First-principles data

Within r²SCAN, AsGdOZn [P4/nmm] (for T = 300 K) is found to have a median speed of heat-carrying phonons along the highest-κ direction of 1.8 km/s and a median lifetime of heat-carrying phonons along the direction of highest thermal conductivity of 8.4 ps. BiIrMgO6 [P-31c] (for T = 300 K) was studied in r²SCAN, where its median speed of heat-carrying phonons along the highest-κ direction equals 1.9 km/s and its median lifetime of heat-carrying phonons along the direction of highest thermal conductivity equals 12 ps. Within r2SCAN+rVV10, BiCu3IO8Se2 [Pmmn] (for T = 300 K) is found to have a median speed of heat-carrying phonons along the lowest-κ direction of 1.4 km/s and a median lifetime of the phonons responsible for heat conduction along the hardest heat-flow direction of 15 ps. Within r2SCAN+rVV10, FeTaTe3 [P21/m] (for T = 600 K) is found to have a median speed of heat-carrying phonons along the highest-κ direction of 1.3 km/s and a median lifetime of heat-carrying phonons along the direction of highest thermal conductivity of 9.1 ps. La2YAgS5 [Cmc21] (at 300 K) was studied in r²SCAN, where its median speed of heat-carrying phonons along the lowest-κ direction equals 1.1 km/s and its median lifetime of the phonons responsible for heat conduction along the hardest heat-flow direction equals 2.1 ps. Ag2SiSnTe4 [Fmm2] (for T = 300 K) was studied in r2SCAN+rVV10, where its median speed of heat-carrying phonons along the highest-κ direction equals 1.0 km/s and its median lifetime of heat-carrying phonons along the direction of highest thermal conductivity equals 3.4 ps. Within r2SCAN+U, Co2O3Te [C2/c] (for T = 300 K) is found to have a median speed of heat-carrying phonons along the lowest-κ direction of 1.1 km/s and a median lifetime of the phonons responsible for heat conduction along the hardest heat-flow direction of 5.0 ps. Within r2SCAN+rVV10, beta-gallium(II) sulfide [P63/mmc] (for T = 600 K) is found to have a median speed of heat-carrying phonons along the highest-κ direction of 2.2 km/s and a median lifetime of heat-carrying phonons along the direction of highest thermal conductivity of 18 ps. CuScSe3Sr [Cmcm] (for T = 300 K) was studied in r²SCAN, where its median speed of heat-carrying phonons along the highest-κ direction equals 1.9 km/s and its median lifetime of heat-carrying phonons along the direction of highest thermal conductivity equals 5.7 ps. Within r2SCAN+U, Co3(C2O4)(SeO3)2 [C2/m] (at 600 K) is found to have a median speed of heat-carrying phonons along the highest-κ direction of 2.2 km/s and a median lifetime of heat-carrying phonons along the direction of highest thermal conductivity of 3.1 ps. Mg2P2Se6 [C2/m] (for T = 300 K) was studied in r2SCAN+rVV10, where its median speed of heat-carrying phonons along the highest-κ direction equals 2.2 km/s and its median lifetime of heat-carrying phonons along the direction of highest thermal conductivity equals 20 ps. BRbS3 [P21/c] (for T = 600 K) was studied in r²SCAN, where its median speed of heat-carrying phonons along the lowest-κ direction equals 1.3 km/s and its median lifetime of the phonons responsible for heat conduction along the hardest heat-flow direction equals 3.2 ps. Within r2SCAN+rVV10, P [P-3m1] (at 300 K) is found to have a median speed of heat-carrying phonons along the highest-κ direction of 3.5 km/s and a median lifetime of heat-carrying phonons along the direction of highest thermal conductivity of 23 ps. Within r2SCAN+U, FFeO4Se [C2/c] (for T = 600 K) is found to have a median speed of heat-carrying phonons along the highest-κ direction of 2.4 km/s and a median lifetime of heat-carrying phonons along the direction of highest thermal conductivity of 1.7 ps. Within r²SCAN, spinel Cu2GeO4 (for T = 600 K) is found to have a median speed of heat-carrying phonons along the lowest-κ direction of 1.8 km/s and a median lifetime of the phonons responsible for heat conduction along the hardest heat-flow direction of 10 ps. HfSSe [P21/m] (for T = 600 K) was studied in r2SCAN+rVV10, where its median speed of heat-carrying phonons along the lowest-κ direction equals 1.4 km/s and its median lifetime of the phonons responsible for heat conduction along the hardest heat-flow direction equals 36 ps. O5Sb2V [Pnma] (for T = 300 K) was studied in r2SCAN+U, where its median speed of heat-carrying phonons along the highest-κ direction equals 1.8 km/s and its median lifetime of heat-carrying phonons along the direction of highest thermal conductivity equals 5.9 ps. Hf [P6/mmm] (at 300 K) was studied in r²SCAN, where its median speed of heat-carrying phonons along the highest-κ direction equals 1.9 km/s and its median lifetime of heat-carrying phonons along the direction of highest thermal conductivity equals 18 ps. scandium thiophosphate (ScPS4) [P-1] (for T = 300 K) was studied in r2SCAN+rVV10, where its median speed of heat-carrying phonons along the lowest-κ direction equals 1.5 km/s and its median lifetime of the phonons responsible for heat conduction along the hardest heat-flow direction equals 24 ps. SrSnS3 [Pnma] (at 300 K) was studied in r²SCAN, where its median speed of heat-carrying phonons along the highest-κ direction equals 1.8 km/s and its median lifetime of heat-carrying phonons along the direction of highest thermal conductivity equals 5.8 ps. Within r2SCAN+rVV10, BaGa2Te4 [Cccm] (for T = 300 K) is found to have a median speed of heat-carrying phonons along the lowest-κ direction of 1.0 km/s and a median lifetime of the phonons responsible for heat conduction along the hardest heat-flow direction of 25 ps. Within r2SCAN+rVV10, magnesium telluride (MgTe) [Pmmn] (for T = 300 K) is found to have a median speed of heat-carrying phonons along the highest-κ direction of 1.3 km/s and a median lifetime of heat-carrying phonons along the direction of highest thermal conductivity of 14 ps. Within r2SCAN+rVV10, PrOBr [P4/nmm] (at 600 K) is found to have a median speed of heat-carrying phonons along the lowest-κ direction of 1.2 km/s and a median lifetime of the phonons responsible for heat conduction along the hardest heat-flow direction of 3.6 ps. Within r2SCAN+U, CaMnO6Te [P312] (for T = 300 K) is found to have a median speed of heat-carrying phonons along the lowest-κ direction of 1.8 km/s and a median lifetime of the phonons responsible for heat conduction along the hardest heat-flow direction of 14 ps. AgRu(PO4)2 [C2/m] (at 600 K) was studied in r²SCAN, where its median speed of heat-carrying phonons along the lowest-κ direction equals 1.3 km/s and its median lifetime of the phonons responsible for heat conduction along the hardest heat-flow direction equals 1.1 ps. Within r²SCAN, Bi2TeO6 [P21/c] (at 600 K) is found to have a median speed of heat-carrying phonons along the lowest-κ direction of 1.1 km/s and a median lifetime of the phonons responsible for heat conduction along the hardest heat-flow direction of 5.5 ps. La2LiO6V [P-1] (for T = 300 K) was studied in r²SCAN, where its median speed of heat-carrying phonons along the highest-κ direction equals 2.0 km/s and its median lifetime of heat-carrying phonons along the direction of highest thermal conductivity equals 6.0 ps. Within r²SCAN, beta-vanadium oxyphosphate [Pnma] (for T = 300 K) is found to have a median speed of heat-carrying phonons along the lowest-κ direction of 2.0 km/s and a median lifetime of the phonons responsible for heat conduction along the hardest heat-flow direction of 5.5 ps. Within r2SCAN+rVV10, CdCsSe3Sm [Cmcm] (for T = 300 K) is found to have a median speed of heat-carrying phonons along the highest-κ direction of 1.2 km/s and a median lifetime of heat-carrying phonons along the direction of highest thermal conductivity of 8.9 ps. Within r²SCAN, RbGa3(SeO3)2F6 [P63mc] (at 300 K) is found to have a median speed of heat-carrying phonons along the lowest-κ direction of 1.8 km/s and a median lifetime of the phonons responsible for heat conduction along the hardest heat-flow direction of 16 ps. Within r²SCAN, BaBe2N2 [I4/mcm] (for T = 300 K) is found to have a median speed of heat-carrying phonons along the lowest-κ direction of 2.5 km/s and a median lifetime of the phonons responsible for heat conduction along the hardest heat-flow direction of 9.5 ps. Within r2SCAN+U+rVV10, molybdenum dioxide (MoO2) [R3m] (for T = 300 K) is found to have a median speed of heat-carrying phonons along the lowest-κ direction of 1.8 km/s and a median lifetime of the phonons responsible for heat conduction along the hardest heat-flow direction of 36 ps.